Within r2SCAN, Co2Fe2Ge [R-3m] is found to have a shear modulus of 88.8 GPa, an elastic modulus of 229 GPa, a Poisson ratio of 0.29, a mass per unit volume of 8.63 g/cm^3, a bulk modulus of 184 GPa and an elastic anisotropy (universal index) of 1.3.